At the N12 level, neutral Ar_i in HgGa2Se2Te2 (C2, monoclinic) (35-atom cell, from the pure elements) (remark: doubtful: it includes the strain energy of another functional's geometry) shows an E_f of 2.1 eV.
At the DFT-PBEsol level, neutral Va_Zn (site 3 of 3) in La2CuZn4Al3 (P-4m2, tetragonal) (30-atom cell, from the pure elements) shows an E_f of 1.2 eV.
At the PET-MAD-S 1.6 (machine-learned potential) level, neutral Pd_Ag in Pd6AuAg (P4/mmm, tetragonal) (32-atom cell, from the pure elements) shows an E_f of 0.1 eV.
According to DFT-PBEsol, neutral Va_Ge (next to 3 Ge and 1 Si) in ordered Ge0.75Si0.25 (Pmmn, orthorhombic) (32-atom cell, Si-rich) has an E_f of 2.9 eV.
At the BLYP level, a neutral Te-on-Sb antisite in Na2ScSbTe4 (P2/m) (32-atom cell, from the pure elements) (remark: doubtful: it includes the strain energy of another functional's geometry) shows an E_f of 1.4 eV.
According to mBEEF, neutral Va_Au in ScAu2Al (Fm-3m, cubic) (32-atom cell, from the pure elements) (remark: doubtful: it includes the strain energy of another functional's geometry) has an E_f of 1.4 eV.
According to rev-vdW-DF2, a neutral Al-on-Nb antisite in TaNbCu3Al3 (P4mm) (32-atom cell, from the pure elements) (remark: doubtful: it includes the strain energy of another functional's geometry) has an E_f of -0.6 eV.
At the DFT-HSE06 level, a neutral Se vacancy in Ba4BiSe2 (I41/amd) (28-atom cell, from the pure elements) (remark: doubtful: it includes the strain energy of another functional's geometry) shows an E_f of 4.7 eV.
According to r2SCAN+rVV10, neutral Va_In in Hf4InTe8 (R-3m, rhombohedral) (52-atom cell, from the pure elements) has an E_f of -0.3 eV.
According to DFT-r2SCAN, neutral Va_Ga (next to 4 Ga and 7 Ti) in Ti3CuGa3 (C2/m, monoclinic) (42-atom cell, from the pure elements) has an E_f of 2.5 eV.
At the PET-MAD-S 1.6 (machine-learned potential) level, neutral Va_Ag in AgZn5Ga4 (R-3m, rhombohedral) (40-atom cell, from the pure elements) shows an E_f of 0.7 eV.
At the DFT-PBEsol level, neutral Va_C in Nb3AlC (Cmcm, orthorhombic) (30-atom cell, from the pure elements) shows an E_f of 2.6 eV.